First-principles data

r²SCAN predicts that Cd-doped InAs (F-43m, 6.6×10²⁰ cm⁻³, 3.7% of In sites substituted) (neutral dopant in a periodic supercell, lattice parameters fixed at undoped r2SCAN+rVV10 values, -43m site symmetry) (remark: not checked against measurements) has a mean radius R<sub>1</sub> of the first coordination shell of Cd of 2.618 Å, a Cd off-centering distance of 0.00 Å and an average first-shell distance around the replaced atom in the undoped lattice of 2.634 Å.